Simulation summary

tetragonal ZrPd$_{2}$Si$_{2}$ [I4/mmm, tetragonal], Ge$_{Si}$, sublattice concentration 1/10
functional: r²SCAN+rVV10
energy of substitution: 0.53 eV

hexagonal Mo$_{2}$CSi [P$\bar{6}$m2, hexagonal], Nb$_{Mo}$, sublattice concentration 1/18
functional: DFT-r2SCAN
energy of substitution: -0.31 eV

A15 Zr$_{3}$Au, Cu$_{Au}$, sublattice concentration 1/8
functional: DFT-r2SCAN
energy of substitution: 1.67 eV

triclinic AuAs$_{2}$F$_{12}$ [P$\bar{1}$, triclinic], Se$_{F}$ (site 5 of 6), sublattice concentration 1/24
functional: r²SCAN+D3(BJ)
energy of substitution: 2.59 eV